DFT results

r²SCAN+rVV10 gives NaAc2Cu3O6 [C2/m] a minimum plasma energy over polarizations of 0.25 eV, a solar absorption efficiency of a flat surface of 60 %, a negative of the ratio of the real to the imaginary part of the permittivity at 633 nm of 0.00, a reflectance at 633 nm of 14 %, a T_vis (daylight, 10 nm thick film) of 89 % and a variation of reflectance R with polarisation at 633 nm of 5 points.
r2SCAN gives YLiO2 [R-3m] an ε_inf of 3.60, a lowest optic-mode frequency ω_opt,min of 7 cm⁻¹, a highest optical phonon frequency for q → 0 including the nonanalytic term of 610 cm⁻¹ and a vibrational frequency of lithium moving in phase with its own copies of 267 cm⁻¹.
r2SCAN gives CuMg3O4 [Pm-3m] a magnetic moment per atom of 0.00 μB/atom.
HSE06 predicts that CaRbI3 [Pnma] has a calculated min. direct gap of 4.64 eV.
r²SCAN+rVV10 predicts that Tl2Po2O5 [I-4m2] has a D_calc of 8.65 g/cm^3, an energy above the lowest-energy combination of other phases of 139 meV per atom and a cohesive energy Ec of 3.52 eV per atom.
DD-r²SCANH with spin-orbit coupling gives CuBC4N4 [P-43m] a calculated bandgap energy of 6.32 eV.
r2SCAN gives Zn4AsTe2Br [I-4] a r2SCAN starting-point direct band gap of 1.78 eV.
r2SCAN predicts that Ga5As2PS3 [Pmm2] (remark: without LO-TO splitting) has a highest Γ-point phonon frequency of 415 cm⁻¹.
r²SCAN+rVV10 gives SrB4O7 [Pmn21] a magnetic moment per atom of 0.00 μB/atom.
r²SCAN+U, harmonic gives FeNi5Li3O9 [Imm2] a lowest q = 0 optical phonon wavenumber at the r2SCAN+U level (negative for an unstable mode) of 139 cm⁻¹, a r2SCAN+U wavenumber of the highest optical mode at Γ excluding the non-analytical term of 591 cm⁻¹, a wavenumber of the softest cell-doubling mode from r²SCAN+U (negative when imaginary) of 83 cm⁻¹, a lowest phonon frequency ω_min in r2SCAN+U (negative if imaginary, otherwise set to 0) of 0 cm⁻¹, a maximum phonon frequency (r2SCAN+U) of 593 cm⁻¹ and a centroid of the r2SCAN+U phonon DOS of 333 cm⁻¹.
r²SCAN+rVV10 predicts that CdSb2Se [P63mc] has a heat of formation of -0.25 eV per atom.
r2SCAN gives Cu2K3S3 [P-62m] an electron-phonon resistivity at 300 K of 67.6 micro-ohm cm.